Calculated properties

| Formula | Symmetry | Method | Result |
|---|---|---|---|
| Ba$_2$IrZn | Amm2, #38 | r²SCAN | DOS at the Fermi level 0.62 per eV per atom |
| Pt$_4$Ag$_3$ | Cm, #8 | r²SCAN | ρλ along the worst axis 18.4 ×10⁻¹⁶ Ω m² |